Q: What does r2SCAN meta-GGA give for B-for-Si substitution near the SiO$_{2}$/Si$_{3}$N$_{4}$ interface (0.8 Å deep in the a-SiO$_{2}$ layer measured from interface 2, bonded to 1 N and 3 O) (remark: one site in one model; the same calculation in HSE06 missed its lab check)?
A: The effective correlation energy U for defect charge q = 0 is 1.38 eV.

Q: What does HISS give for interstitial-type H defect near the interface of an orthorhombic HfO$_{2}$(100) layer on non-crystalline SiO$_{2}$ (6.4 Å deep in the amorphous SiO$_{2}$ measured from interface #1, number of bonds: 1 to O for charge +1 e, 1 to Si for charge -1 e) (remark: one site in one model; the H stays a proton, with its electrons on the stack's own atoms; its depth differs with its charge; the same calculation in HSE06 missed its lab check)?
A: The effective correlation energy U for defect charge q = 0 is -0.97 eV.

Q: What does r2SCAN meta-GGA give for H_i near the interfaces of the HfO$_{2}$/SiO$_{2}$/Si(001) stack (interface 2, first SiO$_{2}$/HfO$_{2}$ contact, site 4.8 Å inside a-HfO$_{2}$, coordinated by 1 O at q = +1, by 3 Hf at q = -1) (remark: one site in one model; the H stays a proton, with its electrons on the stack's own atoms; the same calculation in HSE06 missed its lab check)?
A: The effective correlation energy U for defect charge q = 0 is -2.61 eV.

Task: estimate the HISS result for vacant O site near the boundary between Al$_{2}$O$_{3}$ and In$_{0.5}$Ga$_{0.5}$As(110) (4.2 Å into the amorphous Al2O3 from interface 2, the lower (110) face of In0.5Ga0.5As against Al2O3, at a site bonded to 3 Al) (remark: one site in one model; includes a wider rearrangement of the stack; a lower structure may be missing; the same calculation in HSE06 missed its lab check).
Answer: effective correlation energy U for defect charge q = +1 -0.74 eV

Q: What does r2SCAN meta-GGA give for vacant O site near the boundary between HfO$_{2}$ and GaN(0001) (interface 2, GaN (000$\bar{1}$) (N face)/amorphous HfO$_{2}$, d = 2.1 Å into the HfO$_{2}$, site bonded to 3 Hf atoms) (remark: one site in one model; a lower structure may be missing; the same calculation in HSE06 missed its lab check)?
A: The effective correlation energy U for defect charge q = +1 is 0.45 eV.

Q: What does TASK give for C occupying one Si site near the interface between (1$\bar{1}$00)-oriented 4H-SiC and its SiO$_{2}$ overlayer (0.3 Å deep in the 4H-SiC at interface 2, bonded to 3 C atoms and 1 O atoms) (remark: one site in one model; includes a wider rearrangement of the stack; the same calculation in HSE06 missed its lab check)?
A: The effective correlation energy U for defect charge q = +1 is -0.63 eV.

Q: What does r2SCAN meta-GGA give for oxygen interstitial (O_i) in amorphous In-Ga oxide with In:Ga = 1:5 (site where the defect resides as a peroxide in charge state 0, first O coordinated by Ga (1.87, 2.12 Å), second O by Ga (1.89 Å)) (remark: a learned potential made the glass; not checked against measurements, and a related check on crystals missed; a single hole may be bound too weakly; one site in one model; includes a lasting rearrangement of the glass)?
A: The effective two-electron correlation energy (U_eff) is -0.06 eV.

Q: What does TASK give for a silicon vacancy near the interface between SiO$_{2}$ and Si$_{0.75}$Ge$_{0.25}$(001) strained to the Si lattice (at a depth of 3.5 Å in the Si$_{0.75}$Ge$_{0.25}$ from interface 1, with 1 Ge + 3 Si as nearest neighbors) (remark: one site in one model; a nearby site is lower; a lower state of another sort isn't counted; includes a wider rearrangement of the stack; not converged with the cell's size; the same calculation in HSE06 missed its lab check)?
A: The effective correlation energy U for defect charge q = 0 is 0.84 eV and the effective correlation energy U for defect charge q = -1 is 0.07 eV.